Calculated properties

[transition-state theory on rev-vdW-DF2//r²SCAN+rVV10 (no better than guessing on published processes)] bare Cu(111) surface relative to amorphous HfO2 with 6.7 OH nm⁻², initial uptake of methoxo(methyl)bis(methylcyclopentadienyl)hafnium after the inhibitor (dimethylamino)trimethylsilane (100 Pa; a full layer wherever it stays), precursor at 10 Pa (remark: this method missed its lab check on sticking probabilities; first steps on ideal surfaces, not a film's selectivity; one patch of a glass that a learned potential made; the limits are for a further step that takes 1 s or no time; this approach missed its lab check on selectivity; uptake on Cu(111) may be too high; uptake on HfO2 is rough): lower limit of log10 r_uptake(Cu(111)) − log10 r_uptake(HfO2) at 150 °C = 16.9, lower limit of log10 r_uptake(Cu(111)) − log10 r_uptake(HfO2) at 250 °C = 13.8, upper bound for the uptake rate on Cu(111) relative to that on HfO2, as log10, at 150 °C = 25.1, upper bound for the uptake rate on Cu(111) relative to that on HfO2, as log10, at 250 °C = 20.5